We ran BEEF-vdW on ErNiZnSi₂ (erbium nickel zinc silicide) in #119 (compare: mixture) and found that its formation energy in BEEF-vdW is -0.603 eV per atom, its spread of the formation energy over BEEF-vdW's ensemble is 0.119 eV per atom, its spread of the energy above the mixture of its competing phases is 13 meV per atom and its share of the ensemble in which it lies below the mixture of its competing phases is 2 %.
When Ta₂O₃Cl₃ in #38 (gap: G0W0, wavelength: 419, thickness: 500) is calculated with r2SCAN with independent particles and G0W0's gap, at long wavelengths, the long-wave refractive index by independent particles is 1.88 and the long-wave birefringence by independent particles is 0.171.
We ran PBE0 on Cs₃TaO₄ (cesium tantalum oxide) in #186 (remark: without LO-TO splitting) and found that its highest zone-center phonon is 845 cm⁻¹.
We ran r²SCAN on In₅ZrO₁₂H₆ in #1 and found that its formation energy is -1.72 eV per atom.
When the (10-11) surface of BaSr3In5Ga3Ge15 in R3 is calculated with r²SCAN, the surface energy is 0.69 J/m².
When Cs₅SiBiAs₂ in #11 is calculated with G0W0 with spin-orbit coupling, the calculated band gap is 1.18 eV.
We ran r²SCAN on LiMo₃N₄ (lithium molybdenum nitride) in #57 and found that its density is 7.51 g/cm³, its energy above competing phases is 1 meV/atom, its cohesive energy is 5.43 eV/atom and its states at Fermi level is 0.05 per eV per atom.
We ran r2SCAN+D4 on the (21-30) surface of NiAs-type TiSe in P63/mmc and found that its work function is 3.87 eV.